Ta (tantalum metal) (space group Im-3m, cubic), P–vacancy complex, P next to 14 Ta, including the vacancy's formation, P taken from P2 gas by r²SCAN (remark: not checked against measurements) -> solution energy (without zero-point energy) -1.55 eV, solution energy (with zero-point energy) -1.55 eV
amorphous In-Zn-O with In:Zn = 1:1, O atom (neighbours Zn at 1.93 Å (which has 4 O), Zn at 1.97 Å (3 O), In at 2.21 Å (5 O), In at 2.49 Å (5 O); 2.77 Å from the defect) at an O vacancy with one H 2.2 Å away (charge -1; as H on metal; the missing O was bonded to 2 In and 1 Zn; the metals nearest to the vacant site are In at 1.6 Å, In at 1.8 Å, Zn at 2.3 Å, In at 3.2 Å and In at 3.3 Å) by LAK on r2SCAN geometries (remark: such values missed their lab check; a learned potential made the glass; the structure isn't a minimum in HSE06; it may ionize in a larger cell; metals trap two of the electrons, and in HSE06 such forms are almost never as stable as charge +1) -> quadrupole coupling C_Q of ¹⁷O 2.56 MHz, field-gradient asymmetry η 0.22
gas-phase dissociative electron attachment e⁻ + CrCp(CO)2(NO) → CrCp(CO)(NO)⁻ + CO by PBE0-D3(BJ)//ωB97X-D3(BJ) (remark: not checked against measurements; the double hybrid and the other functionals disagree) -> thermochemical threshold energy at 0 K 0.37 eV
bare β-Si3N4(10-10), surface Si atom (bonded to 3 N, and to Cl of the adsorbate; 0.4 Å above the adsorbate-free surface's top heavy atom; one of 2 alike) beside intact adsorbed HfCl4, coverage 0.76 per nm² by PBEsol ΔSCF on r2SCAN+rVV10 geometries (remark: its lab check passed, but had no case like this; partly dissociated, with a bond stretched by over 18%; at best metastable, as a reacted form is lower) -> core-level Si 2p3/2 binding energy (from the vacuum level of the adsorbate-free surface, calibrated to one measured line) 108.28 eV, core-level Si 2p3/2 binding-energy shift (relative to the substrate's own line) 1.01 eV
4H-SiC (space group P63mc), F on C's site next to a vacancy of C, on the quasi-cubic site of C and the quasi-cubic site of C, net spin 0 μB at charge +1 and 1 μB at charge 0, in a metastable form at charge +1 by HISS (remark: other motions may carry the capture; the carrier moves to other atoms on the way, and a lower barrier may exist; one vibration describes it poorly; such barriers missed their lab check, and real ones can be far lower) -> Marcus capture barrier (electron capture at charge +1) 0.12 eV
a 4-atom Ru cluster on monolayer MoTe2, lowest form found, unreacted with the surface by PBEsol (remark: the same calculation in r2SCAN+rVV10 missed its lab check; rests on an intact structure that is metastable against reacting with the surface) -> energy per atom relative to the bulk metal 2.88 eV, binding energy per atom against free atoms (positive if bound) 4.89 eV, energy to split into adsorbed clusters of 2 and 2 atoms 4.16 eV
unsupported (111) nanosheet comprising 6 cationic layers of m-HfO2 (P21/c), bare, doped with 2 Y for Hf and 1 O vacancy per 49 Å² cell, dopants in the second cation layer by r2SCAN+rVV10 (remark: not checked against measurements) -> solution energy (taking up bixbyite Y2O3 and giving off monoclinic HfO2) 0.186 eV per Y, change on doping in the vacuum-level step (face near the dopants minus far face) -0.83 eV
CrO2Cl2(g) + (CH3)2NNH2(g) → CrO2(CH3N(CH3)NH)Cl(g) + HCl(g) by ωB97X-D3(BJ) -> reaction entropy at 298 K and 1 bar -35.8 J/(mol K), zero-point contribution to the reaction enthalpy -8.7 kJ/mol
single O2 molecule on a free-standing h-BN monolayer with a triangular vacancy of six B and three N atoms, each of its 9 rim atoms terminated by one H, in its physisorption well by rev-vdW-DF2 on r2SCAN+rVV10 geometries -> net spin moment 2 μB
gas-phase oxidative addition CoCp(CO) + HBr → CoHCpBr(CO) by r2SCAN-D4//ωB97X-D3(BJ) (remark: the same calculation in ωB97M-V missed its lab check on activation energies) -> activation enthalpy at 298 K (from separated reactants, triplet path) -16.4 kJ/mol
F-terminated monoclinic HfO2(001) (7.6 bridging F/nm²), N atom (in H6NSi2; bonded to 2 Si, and to Hf of the surface) of reacted trisilylamine (split into H6NSi2 (on Hf) and SiH3 (on O)), coverage 0.95 per nm² by PBEsol ΔSCF on r2SCAN+rVV10 geometries (remark: its lab check passed, but had no case like this; one of several forms of this termination; the surface is metastable, as it has a lower form; other products may be lower) -> core-level N 1s binding energy (from the vacuum level of the adsorbate-free surface, calibrated to one measured line) 402.46 eV
amorphous Ga-Zn oxide (Ga:Zn = 1:5), H atom (of a hydroxyl; nearest O at 0.970 and 2.86 Å; its O has Zn at 2.06 Å (which has 4 O), Zn at 2.14 Å (5 O), Ga at 2.15 Å (5 O)) at interstitial H (charge +1; as a hydroxyl; nearest metals Zn at 2.5 Å, Zn at 2.5 Å, Ga at 2.7 Å, Zn at 2.9 Å and Zn at 3.3 Å) by r²SCAN (remark: such values missed their lab check, which had only other elements; a learned potential made the glass) -> quadrupole coupling C_Q of ²H 0.296 MHz, field-gradient asymmetry η 0.02